Calculated properties

PBEsol gives a (101̄0) slab of CaY₂Cu₆ (P6/mmm) (18.8 Å film) a work function of 3.72 eV.

HSE06 predicts that a (110) slab of Ti₄FePd₃ (P4/mmm) (6.0 Å film) has a work function of 4.09 eV.

optPBE-vdW predicts that the (10-10) surface of MgYPd4Sn2 (R-3m) (4.0 Å film) has a work function of 3.73 eV.

HISS gives a (110) slab of VNi₂Zn (P4/mmm) (3.6 Å film) a work function of 4.40 eV.

HSE06 predicts that the (11-20) surface of Pt4Cu3Al3 (P3m1) (6.2 Å film) has a work function of 4.69 eV.

TM predicts that the (110) surface of PdAgZn2 (Fm-3m) (4.3 Å film) has a work function of 4.26 eV.

r²SCAN gives the (100) surface of Zr2PdH2 (I4/mmm) (7.9 Å film) a work function of 3.85 eV.

optB88-vdW predicts that a (112̄0) slab of HfZrB₄ (P6/mmm) (6.3 Å film) has a work function of 4.43 eV.

HSE06 predicts that a (110) film of PtAuGa2 (about 9 Å thick (on the ordered crystal's own axes), with Al for the outermost Ga) has a work function of 4.10 eV.

r²SCAN gives a (001) slab of Au₈ZnAl₂ (P1̄) (13.2 Å film) a work function of 4.85 eV.

optB88-vdW predicts that a (100) slab of Y₂IrGe (P2₁/m) (10.7 Å film) has a work function of 3.76 eV.

PBEsol gives the (010) surface of Ca2O2Cl3 (C2/m) (4.0 Å film) a work function of 6.52 eV.

r²SCAN+D3(BJ) predicts that a (0001) slab of Ca₃Sn (P6₃/mmc) (5.6 Å film) has a work function of 3.12 eV.

HSE12s+SOC predicts that a (010) slab of LaPdGaAl₂ (Imm2) (8.7 Å film) has a work function of 3.94 eV.

PBEsol predicts that a film with its surfaces parallel to the (112̄0) planes of LaAuCu₂ (about 9 Å thick (on the ordered crystal's own axes), with Ag for the outermost Au) has a work function of 3.73 eV.

LDA predicts that a (110) slab of AuAgIn (I4mm) (6.7 Å film) has a work function of 4.45 eV.

LDA predicts that the (100) surface of Ru2Co3 (C2/m) (3.6 Å film) has a work function of 5.07 eV.

r²SCAN+D3(BJ) gives an isolated sheet of Zr₂SSeTe₂ (Pm) (2 layers) a work function of 4.96 eV.

PBEsol predicts that a (010) slab of La₅CoAu₂ (Pbam) (6.2 Å film) has a work function of 3.15 eV.

PBEsol predicts that a (100) slab of Sr₆InAl (I4/mmm) (14.3 Å film) has a work function of 2.74 eV.

HSE06 gives the (100) surface of LaTi2Rh2 (I4/mmm) (6.4 Å film) a work function of 3.58 eV.

vdW-DF3-opt2 gives a (110) slab of SrCa₂Al (P4/mmm) (10.7 Å film) a work function of 2.97 eV.

HSE06 gives a (100) slab of Ir₃Co (I4/mmm) (5.6 Å film) a work function of 5.24 eV.

HSE06 gives a (112̄0) slab of BaMgCu₂ (R3̄m) (4.5 Å film) a work function of 2.94 eV.

r²SCAN predicts that the (010) surface of WP2 (C2/m) (4.7 Å film) has a work function of 4.98 eV.

HSE06 gives a (112̄0) slab of MnFeCoNi (P3m1) (6.1 Å film) (remark: doubtful) a work function of 3.60 eV.

WC gives a neutral vanadium-on-Mo antisite defect in a sheet of MoVS₄ (36-atom cell) a work function of 6.05 eV.

HSE06 gives a (110) slab of Ta₂WC₃ (I4/mmm) (8.8 Å film) a work function of 3.77 eV.

TASK predicts that a (101̄0) slab of rhombohedral Po (5.5 Å film) has a work function of 3.70 eV.

r²SCAN predicts that the (100) surface of Ni3GeSe4 (I-42m) (8.1 Å film) has a work function of 4.85 eV.

PBEsol gives a (110) slab of Mn₃Pt₂Ni₅ (Pmmm) (6.3 Å film) a work function of 5.07 eV.

GAM gives the (10-10) surface of Ru3PtGa4 (R-3m) (6.1 Å film) a work function of 4.39 eV.